DFT results

Formula	Symmetry	System	Functional	Remark	Result
orthorhombic PdSe2(001)/cubic Ag3PO4(100) heterojunction	-	-	r2SCAN+rVV10 with HSE06 band edges	-	E_c(PdSe2) - E_c(Ag3PO4) -0.26 eV
SnMgBaSb2	Cmc2_1	positive charge carriers (holes)	r2SCAN+SOC	The undoped crystal's own electrons and holes change the coefficient by 10 μV/K or more up to 10²¹ per cm³ at 300 K, up to 10²¹ at 600 K and up to 10²¹ at 900 K, and the second set's often at heavier doping and lower temperature too. Those values, of which some even have their sign reversed, hang on the overlap, and on giving electrons and holes the same relaxation time. r2SCAN can close a real gap. HSE06 gives these bands no gap	Seebeck coefficient (1e+21 cm⁻³ doping, 300 K) 9 μV/K